Computed values

| compound | symmetry | case | theory | remark | result |
|---|---|---|---|---|---|
| hafnium dioxide | #29 | C atom occupying an O lattice site (C_O), charge +3, spin 1/2, on the O site with 4 Hf at a mean 2.18 Å, about C1 symmetry, nucleus: Hf with 6 O at 2.02 to 2.32 Å and 1 C at 2.25 Å, 2.25 Å from the atom with the most spin | r2SCAN on HSE06 geometries | the electron may be partly the host's own | integrated spin magnetization in the atom's Voronoi volume 0.072 electrons |
| 4H-SiC | P63mc | vacancy of C next to a vacancy of C, 4H polytype, charge -1, spin 1/2, on the quasi-cubic site of C and the quasi-cubic site of C, about C1 symmetry, nucleus: C with 4 Si at 1.87 to 1.89 Å, 4.83 Å from the atom with the most spin | r2SCAN on HSE06 geometries | - | integrated spin magnetization in the atom's Voronoi volume 0.042 electrons |
| zinc-blende SiGe | F-43m | vacancy of Si next to interstitial H, an ordered alloy, charge 0, spin 1/2, about Cs symmetry, nucleus: Si with 4 Ge at 2.39 to 2.42 Å, 5.96 Å from the atom with the most spin, mean of 2 alike | r2SCAN on HSE06 geometries | - | integrated spin magnetization in the atom's Voronoi volume 0.029 electrons |
| α-quartz silicon dioxide | #154 | Ir atom occupying a Si lattice site (Ir_Si), charge +2, spin 1/2, about C2 symmetry, nucleus: Si with 4 O at 1.58 to 1.74 Å, 3.2 Å from the atom with the most spin, mean of 2 alike | hybrid DFT (HSE06) | - | integrated spin magnetization in the atom's Voronoi volume 0.003 electrons; p contribution to the site's PAW-sphere spin magnetisation 0.001 electrons; integrated d spin density inside the atomic PAW sphere 0.001 electrons |
| β-silicon nitride | #176 | Zr atom occupying a Si lattice site (Zr_Si), charge -1, spin 1/2, about Cs symmetry, nucleus: Zr with 5 N at 2.02 to 2.70 Å, part of the defect and with the most spin | PBEsol on HSE06 geometries | - | integrated spin magnetization in the atom's Voronoi volume 0.431 electrons |
| diamond cubic Si | Fd-3m | B on Si's site next to interstitial Si, charge 0, spin 1/2, about Cs symmetry, nucleus: Si with 1 B at 2.02 Å and 3 Si at 2.35 to 2.38 Å, 2.02 Å from the atom with the most spin | r2SCAN on HSE06 geometries | this charge is never the stable one | integrated spin magnetization in the atom's Voronoi volume 0.008 electrons |
| bixbyite yttrium(III) oxide | - | O interstitial (Oᵢ), charge -1, spin 1/2, about C1 symmetry, nucleus: Y with 6 O at 2.24 to 2.32 Å, 3.96 Å from the atom with the most spin | r2SCAN on HSE06 geometries | this charge is never the stable one | integrated spin magnetization in the atom's Voronoi volume 0.001 electrons |
| InGaZnO4 | P2/m | Al on Ga's site next to interstitial F, Ga and Zn ordered in rows, charge 0, spin 1/2, about C1 symmetry, nucleus: In with 6 O at 2.14 to 2.25 Å, 4.94 Å from the atom with the most spin | DD-PBE0 on HSE06 geometries | - | integrated spin magnetization in the atom's Voronoi volume 0.000 electrons |